ordered Hf0.5Zr0.5O2(010) (Pmmn), 5.4 Å thick film by PBEsol => electron affinity 2.19 eV
GaPO4 (I-4), (100) surface, 4.9 Å film by PBEsol => electron affinity 5.21 eV
Y2PtPdBi2 (R3m), (11-20) surface, 4.7 Å film by PBE => electron affinity 2.94 eV
HfTe5, sheet by PBE (remark: doubtful: the k-points may have missed a band edge, or a crossing of bands) => electron affinity 4.32 eV
halite (NaCl), (110) slab, 4.0 Å thick film by MS2 => electron affinity 1.73 eV [measured: NaCl (rock salt, Fm-3m): electron affinity 0.5 eV (single crystal, from lowering of Na work function at Na colloids in NaCl, photoconductivity versus photoemission threshold)]
Mg2SnO4(010) (Pbam), 14.7 Å thick film by PBE => electron affinity 3.90 eV
ordered Ge0.5Si0.5O2(100) (Pmn2_1), 7.0 Å thick film by HSE06@PBE => electron affinity 5.42 eV
BN (P-6m2), two-dimensional crystal, 3-layer-thick film by rev-vdW-DF2 => electron affinity 1.57 eV [measured: BN (cubic, F-43m): electron affinity -0.3 eV]
Mg2SnS3(10-10) (P-3m1), 6.6 Å thick film by PBEsol => electron affinity 3.89 eV
InB2N3 (R-3c), two-dimensional crystal, 3-layer-thick film by r2SCAN => electron affinity 3.08 eV
SnPtS2Se2 (Pm), two-dimensional crystal, 3-layer-thick film by PBE+D3(BJ) (remark: doubtful) => electron affinity 5.37 eV
ordered Sn0.5Ge0.5(110) (F-43m), 6.5 Å thick hydrogen-passivated film by PBEsol => electron affinity 3.68 eV